Computed values

With HSE06, we obtain for Hg substituting for Tl in TlBr (space group P63/mmc) (1 in 18) (remark: doubtful: it includes the strain energy of another functional's geometry) a substitution energy of 1.85 eV.
With rVV10, we obtain for Ge substituting for Ga (site 4 of 7) in Ga7AlSe5S3 (space group P3m1) (1 in 21) a substitution energy of 1.54 eV.